* h-BN (P63/mmc), N 1s core level, reference: TiN, in space group 225: DFT-r2SCAN EB referred to the valence-band maximum (VBM) 396.37 eV, core-level shift -0.80 eV, initial-state term of the binding energy shift ΔEB -3.06 eV, final-state part of the XPS binding energy shift 2.26 eV
* Au₂S (Pn3̄m, no. 224), S 2p level, reference: 2H-TaS2, in space group 194: DFT-r2SCAN EB referred to the valence-band maximum (VBM) 162.23 eV, core-level shift 1.42 eV, initial-state term of the binding energy shift ΔEB 0.88 eV, final-state part of the XPS binding energy shift 0.54 eV
* ZnIn₄P₄S (R3m, no. 160), P 2p level, reference: CoP, in space group 62: DFT-r2SCAN EB referred to the valence-band maximum (VBM) 127.74 eV, core-level shift -1.76 eV, initial-state term of the binding energy shift ΔEB -2.14 eV, final-state part of the XPS binding energy shift 0.38 eV
* beta-Zn2V2O7 (C2/m), V 2p3/2 core level: DFT-HSE06 EB referred to the valence-band maximum (VBM) 514.33 eV
* tetradymite (Bi₂Te₂S) (R3̄m, no. 166), Te 3d5/2 level: DFT-HSE06 EB referred to the valence-band maximum (VBM) 568.96 eV
* CaAl2Si2-type BaMg₂As₂, Mg 2p3/2 level: DFT-HSE06 EB referred to the valence-band maximum (VBM) 49.35 eV
* Ta₂W₂O₁₁ (R3̄m, no. 166), W 4f level, reference: tungsten, in space group 229: DFT-r2SCAN EB referred to the valence-band maximum (VBM) 32.44 eV, core-level shift 1.04 eV, initial-state term of the binding energy shift ΔEB -0.90 eV, final-state part of the XPS binding energy shift 1.94 eV
* half-Heusler NbRuSb (F-43m), Sb 3d core level, reference: antimony, in space group 166: DFT-r2SCAN EB referred to the valence-band maximum (VBM) 527.62 eV, core-level shift -0.58 eV, initial-state term of the binding energy shift ΔEB -0.97 eV, final-state part of the XPS binding energy shift 0.39 eV
* MgCuP (P4/nmm, no. 129), Cu 2p level, reference: copper, in space group 225: DFT-r2SCAN EB referred to the valence-band maximum (VBM) 933.87 eV, core-level shift 1.17 eV, initial-state term of the binding energy shift ΔEB 0.70 eV, final-state part of the XPS binding energy shift 0.47 eV
* ordered Hf₀.₂₅Zr₀.₇₅O₂ (I4̄2m, no. 121), Hf 4f level, reference: hafnium, in space group 194: DFT-r2SCAN EB referred to the valence-band maximum (VBM) 14.12 eV, core-level shift -0.08 eV, initial-state term of the binding energy shift ΔEB -1.92 eV, final-state part of the XPS binding energy shift 1.84 eV
* Sr₂Zn₂Sb₃ (C2/m, no. 12), Zn 2p3/2 level: DFT-HSE06 EB referred to the valence-band maximum (VBM) 1019.43 eV
* Al₇BN₈ (Cm, no. 8), N 1s level: DFT-HSE06 EB referred to the valence-band maximum (VBM) 394.00 eV
* TlSe-type TlInTe₂, Te 3d level, reference: NiTe2, in space group 164: DFT-r2SCAN EB referred to the valence-band maximum (VBM) 572.14 eV, core-level shift -0.48 eV, initial-state term of the binding energy shift ΔEB -1.18 eV, final-state part of the XPS binding energy shift 0.70 eV
* Ca2GeO4 (Pnma), Ge 3d core level, reference: germanium, in space group 227: DFT-r2SCAN EB referred to the valence-band maximum (VBM) 28.02 eV, core-level shift -1.34 eV, initial-state term of the binding energy shift ΔEB -2.67 eV, final-state part of the XPS binding energy shift 1.34 eV
* beta-SnSe (Cmcm, no. 63), Se 3d5/2 level: DFT-HSE06 EB referred to the valence-band maximum (VBM) 52.88 eV
* AgPS3 (C2/m), P 2p core level, reference: CoP, in space group 62: DFT-r2SCAN EB referred to the valence-band maximum (VBM) 131.42 eV, core-level shift 1.92 eV, initial-state term of the binding energy shift ΔEB 0.93 eV, final-state part of the XPS binding energy shift 0.99 eV
* C-type Gd₂O₃, O 1s level, reference: IrO2, in space group 136: DFT-r2SCAN EB referred to the valence-band maximum (VBM) 527.49 eV, core-level shift -2.51 eV, initial-state term of the binding energy shift ΔEB -3.92 eV, final-state part of the XPS binding energy shift 1.41 eV
* CsH2PO2 (Pnma), O 1s core level, reference: IrO2, in space group 136: DFT-r2SCAN EB referred to the valence-band maximum (VBM) 528.82 eV, core-level shift -1.18 eV, initial-state term of the binding energy shift ΔEB -4.09 eV, final-state part of the XPS binding energy shift 2.92 eV
* Ga₂Te₃ (Cc, no. 9), Te 3d level, reference: NiTe2, in space group 164: DFT-r2SCAN EB referred to the valence-band maximum (VBM) 572.68 eV, core-level shift 0.06 eV, initial-state term of the binding energy shift ΔEB -0.77 eV, final-state part of the XPS binding energy shift 0.83 eV
* Bi₂GeS₄ (R3̄m, no. 166), Bi 4f7/2 level: DFT-HSE06 EB referred to the valence-band maximum (VBM) 156.22 eV
* LiNbO3-type ZnTiO₃ (R3c, no. 161), O 1s level, reference: IrO2, in space group 136: DFT-r2SCAN EB referred to the valence-band maximum (VBM) 528.02 eV, core-level shift -1.98 eV, initial-state term of the binding energy shift ΔEB -3.15 eV, final-state part of the XPS binding energy shift 1.16 eV
* ordered Ga₀.₁₂₅Al₀.₈₇₅N (Cm, no. 8), N 1s level, reference: TiN, in space group 225: DFT-r2SCAN EB referred to the valence-band maximum (VBM) 394.93 eV, core-level shift -2.24 eV, initial-state term of the binding energy shift ΔEB -3.77 eV, final-state part of the XPS binding energy shift 1.52 eV
* rhombohedral BaTiO3 (R3m), Ba 3d core level, reference: barium, in space group 229: DFT-r2SCAN EB referred to the valence-band maximum (VBM) 777.21 eV, core-level shift -3.29 eV, initial-state term of the binding energy shift ΔEB -5.05 eV, final-state part of the XPS binding energy shift 1.76 eV
* YPS₄ (I4₁/acd, no. 142), S 2p level, reference: 2H-TaS2, in space group 194: DFT-r2SCAN EB referred to the valence-band maximum (VBM) 160.91 eV, core-level shift 0.10 eV, initial-state term of the binding energy shift ΔEB -0.76 eV, final-state part of the XPS binding energy shift 0.87 eV